the gas-phase protolysis Al(CH3)3 + PH3 → Al(CH3)2(PH2) + CH4 was studied in PBE0-D3(BJ)//ωB97X-D3(BJ), where its 298 K reaction enthalpy equals -56.8 kJ/mol.
Within r2SCAN with half a core hole, an O atom (neighbours In at 2.09 Å (which has 5 O), In at 2.13 Å (4 O), In at 2.29 Å (6 O), In at 2.30 Å (6 O); 2.55 Å from the defect) at an O vacancy (charge +2; the missing O was bonded to 3 In; nearest metals In at 2.2 Å, In at 2.5 Å, Ga at 2.7 Å, Zn at 2.7 Å and Zn at 2.8 Å) in non-crystalline In–Ga–Zn oxide with [In]:[Ga]:[Zn] = 2:1:1 (remark: such values missed their lab check; a learned potential made the glass; includes a lasting rearrangement of the glass) is found to have an oxygen K-edge absorption threshold shift ΔE relative to the same atom in the absence of the defect of -0.31 eV and a defect-induced shift of the same atom's O K-edge absorption centroid of -0.21 eV.
the product complex of the gas-phase protolysis InCp + PH3 → In(PH2) + CpH (singlet state) was studied in ωB97M-V//ωB97X-D3(BJ) (remark: not checked against measurements), where its enthalpy at 298 K with respect to the infinitely separated reactants equals 69.3 kJ/mol.
Within LAK on r2SCAN geometries, an O atom (bonded to 2 In and 1 Ga; 3.87 Å from the defect) at interstitial H (charge +1; as a hydroxyl; nearest metals Ga at 2.2 Å, Ga at 2.4 Å, Ga at 2.7 Å, Ga at 2.7 Å and Ga at 2.8 Å) in amorphous In-Ga mixed oxide with a molar In-to-Ga ratio of 1:2 (remark: such values missed their lab check; a learned potential made the glass; includes a lasting rearrangement of the glass) is found to have a ¹⁷O quadrupolar coupling constant C_Q of 3.32 MHz.
an individual Si atom on the (100) surface of Mo was studied in transition-state theory on r2SCAN+rVV10 with PBEsol's prefactor (remark: this method missed its lab check on barriers; the slab's magnetism may be an artefact), where its hopping rate per path in the second easiest direction at 25 °C equals 2.2e-21 s⁻¹, its hopping rate per path in the second easiest direction at 100 °C equals 1.3e-14 s⁻¹, its hopping rate per path in the second easiest direction at 250 °C equals 6.4e-07 s⁻¹ and its hopping rate per path in the second easiest direction at 400 °C equals 0.012 s⁻¹.
Within r²SCAN, a La–F defect pair (La_Hf–F_O) in monoclinic HfO₂ (charge 0, on the O site with 3 Hf at 2.04 to 2.14 Å, atom: O with 2 Hf at 1.98 to 2.09 Å and 1 La at 2.24 Å, 2.2 Å from the defect) is found to have an O Bader charge q (ground state) of -1.29 e and a change in O Bader charge relative to the perfect crystal of 0.00 e.
The band of the skeletal bend at N bonded to two C, Ir and Ti (mixed with the skeletal bend at Ti bonded to three Ir and three N; the lower in wavenumber of 2 such; 2 modes per cell) at the reacting site after the step Ti(NMe2)4 → Ti(NMe2)3* + NMe2* on clean Ir(111) (A_cell = 1.0 nm²) was studied in GGA-PBEsol (remark: such values missed their lab check in r2SCAN+rVV10; the product may have lower forms), where its harmonic band position averaged over modes with intensities as weights equals 463 cm⁻¹.
Within r²SCAN, brittle cleavage parallel to the (110) crystallographic plane of CuPd [Pm-3m] (both surfaces Cu–Pd terminated, initial interplanar distance 2.11 Å at the cleavage plane) is found to have a normal traction T_n at rigid opening δ = 0.15 Å of 13.5 GPa, a normal traction T_n at rigid opening δ = 0.3 Å of 20.4 GPa, a normal traction T_n at rigid opening δ = 0.45 Å of 23.2 GPa, a normal traction T_n at rigid opening δ = 0.5 Å of 23.2 GPa, a normal traction T_n at rigid opening δ = 0.6 Å of 22.9 GPa and a normal traction T_n at rigid opening δ = 0.8 Å of 20.8 GPa.
Within optB86b-vdW on r2SCAN geometries, W on Si's site in RuSi [Pm-3m] (remark: not checked against measurements; may not be converged with the cell's size) is found to have a W impurity formation energy, referenced to bulk W and bulk Si of 2.78 eV.
Within RPBE, In_5 on clean β-Mo₂N(001) (most stable structure located, not reacted with the substrate) (remark: the same calculation in r2SCAN+rVV10 missed its lab check) is found to have an E_b = [n E_adatom/slab − E_cluster/slab − (n − 1) E_slab]/n of 0.11 eV, a dissociation energy for loss of one atom as an isolated adatom of 0.11 eV, a per-atom atomization energy of the supported cluster, to free atoms and the bare surface of 2.30 eV and an energy to split into supported clusters of 3 and 2 atoms of 0.30 eV.
Within HSE, an N vacancy with added Cl near the interface of SiO2 on Si3N4 (1.1 Å into the amorphous SiO2 from interface 1) (remark: one site in one model; the defect moves or rebonds away from this site; its rebonding leaves an atom further out short of a bond; not checked against measurements) is found to have a ΔE_pass relative to Cl₂ molecules, E_F at mid-gap of a-Si₃N₄ (negative = exothermic) of 0.45 eV and an E_reaction (passivation by HCl, −1/2 H₂) at E_F = E_midgap of a-Si₃N₄, negative for exothermic of 1.43 eV.
Within rev-vdW-DF2//r2SCAN+rVV10, the reaction Ga* + Cl* + Hdmae(g) → Ga(dmae)* + HCl(g) (dmae = 2-dimethylaminoethoxide) at a top Ga atom (originally bonded to 3 N and 2 Cl) on GaN(0001) at θ(Cl) = 0.75 ML with respect to top-layer Ga (A = 1.05 nm² per surface cell) (remark: not checked against measurements; the polar slab has an unscreened field) is found to have an energy of reaction for ligand uptake of 0.15 eV.
an isolated slab with 6 metal-atom layers built from bulk P21/c Hf₀.₅Zr₀.₅O₂ in the (-111) orientation (Hf and Zr in alternate planes, with 2 H2O taken up on each face, doped with 1 Si for Hf per 44 Å² cell, dopants in the second cation layer at the face with the higher vacuum level before doping) was studied in r2SCAN+rVV10 (remark: not checked against measurements; sensitive to the arrangement of H), where its average change in bond vectors upon doping, cation layer 1 counted from the side whose vacuum level is higher before doping equals 0.30 Å, its average change in bond vectors upon doping, cation layer 2 counted from the side whose vacuum level is higher before doping equals 0.64 Å, its average change in bond vectors upon doping, cation layer 3 counted from the side whose vacuum level is higher before doping equals 0.14 Å, its average change in bond vectors upon doping, cation layer 4 counted from the side whose vacuum level is higher before doping equals 0.06 Å, its average change in bond vectors upon doping, cation layer 5 counted from the side whose vacuum level is higher before doping equals 0.03 Å and its average change in bond vectors upon doping, cation layer 6 counted from the side whose vacuum level is higher before doping equals 0.02 Å.
an N vacancy with added H near the interface of Si3N4 on the polar faces of GaN (6.0 Å into the GaN from interface 2, the N face, (000-1), of GaN against Si3N4) was studied in TASK (remark: one site in one model; a metastable level in HSE06; the passivant doesn't stay bonded at the defect; the same calculation in HSE06 missed its lab check), where its trap energy E_T − E_V for the +2/+1 transition, with respect to the GaN valence band equals 2.03 eV.
Within r2SCAN on HSE06 geometries, Si on Ga's site next to a vacancy of P in zinc-blende GaP [F-43m] (charge -1, spin 1/2, about C1 symmetry, nucleus: P with 4 Ga at 2.35 to 2.41 Å, 2.41 Å from the atom with the most spin) (remark: a lower, rearranged state exists; the isotropic part lacks core polarization) is found to have an isotropic ³¹P hyperfine coupling constant of 163 MHz and a b(³¹P) (A∥ = a + 2b) of 19.6 MHz.
An O atom (neighbours Ga at 1.84 Å (which has 4 O), Ga at 1.86 Å (4 O), Zn at 1.96 Å (4 O)) in amorphous Ga-Zn mixed oxide with a molar Ga-to-Zn ratio of 2:1 (defect-free, melt-quenched sample 5) was studied in LAK ΔSCF on r2SCAN geometries (remark: not checked against measurements; a learned potential made the glass), where its O 1s binding energy relative to the average for oxygen in the defect-free film equals 0.18 eV.
Within PBE0-D3(BJ) on r2SCAN+rVV10 geometries, the reaction Si-O + H2S → Si-SH + H-O of one molecule with one Si-O bond in glassy La₂Si₂O₇ (one site chosen for a low-lying TS, bond length 1.61 Å, attacked Si neighbors: 4 O, leaving O neighbors: 1 Si + 2 La, angles to the bond: 99°, 109°) (remark: the same calculation in r2SCAN+rVV10 missed its lab check on reaction energies; a learned potential made the glass; other bonds change too; the search is unsure in glasses with a metal; the attacked bond doesn't fully break) is found to have an energy of reaction from the separated gas molecule and glass, negative when energetically favored of 0.56 eV.
Within r²SCAN, an In atom (bonded to 6 O at 2.14 to 2.29 Å) in amorphous In-Ga-Zn oxide (In:Ga:Zn = 2:1:2) (defect-free, quenched sample 7) (remark: such values missed their lab check, which had only other elements; a learned potential made the glass) is found to have a C_Q (e²qQ/h) of ¹¹⁵In of 96 MHz and a quadrupolar asymmetry of 0.44.
Within ωB97X-D3(BJ), gaseous Ge(Me-amd)2⁺ (doublet, cation of: bis(N,N'-dimethylacetamidinato)germanium) is found to have a smallest germanium–nitrogen internuclear separation (central atom to ligand) of 1.906 Å, a longest Ge–N distance from the central atom to a ligand of 2.024 Å, a smallest N–Ge–N bond angle of 67 deg and a maximum N–Ge–N valence angle of 161 deg.
P on Pb's site in rock-salt PbSe [Fm-3m] was studied in r2SCAN+rVV10 with HSE06 band edges + a hydrogenic model with r2SCAN's band mass (remark: spin-orbit coupling matters here, and is left out; this method missed its lab check), where its (+/0) thermodynamic transition level above the valence band edge equals 0.72 eV and its (+/0) thermodynamic transition level below the conduction band edge equals 0.00 eV.
subsurface interstitial H in stepped Rh(211) (H adlayer at 15.5 at./nm² (11 at./cell), most weakly held atom buried at its energetically preferred site no more than 2.15 Å down, rest of the layer still on the surface) was studied in rev-vdW-DF2 (remark: this method missed its lab check on pure metals), where its ΔE relative to on-surface H equals 0.58 eV.
Within LC-ωPBE-D3(BJ)/SMD//B3LYP-D4, NH₂O⁻ attack on the germanium model cluster GeH₂(GeH₃)-H in water with cleavage of the Ge–H bond (associative attack at 1 molar etchant, with 3 more water molecules included explicitly) (remark: this method missed its lab check) is found to have a Gibbs free energy of the reactant complex relative to the separated reactants at 25 °C of 25.5 kJ/mol, a Gibbs free energy difference ΔG at 25 °C of transition state 1 (Ge-O formation accompanied by H transfer) with respect to the sum of the isolated reactants of 93.8 kJ/mol, a free-energy difference at 25 °C (first intermediate, an adduct, minus separated reactants) of 85.9 kJ/mol, a ΔG(IM2) relative to isolated reactants (bond cleaved, new group on central atom, T = 25 °C) of 116.4 kJ/mol, a ΔG‡ for H transfer via TS3 measured from the separated reactants at 25 °C of 127.2 kJ/mol and a ΔG of the product complex vs. separated reactants (25 °C) of 30.9 kJ/mol.
substitutional tin on an zirconium site in a-Ni₅₀Zr₅₀ (site-averaged) was studied in RPBE on r2SCAN geometries (remark: not checked against measurements; a learned potential made the glass; only 2 sites gave a value; sites were chosen for an easy hop of the host's atom), where its impurity–vacancy binding energy with a neighboring V_Zr (positive values mean attraction) equals 0.04 eV and its E_m (hop into adjacent Zr vacancy) equals 0.26 eV.
Within optB88-vdW//rev-vdW-DF2, the reaction NH3* + F* → NH2* + HF* on Al/Ru-terminated RuAl(110) (remark: not checked against measurements) is found to have a reaction energy relative to isolated adsorbed species, without coadsorbate interactions of 1.13 eV.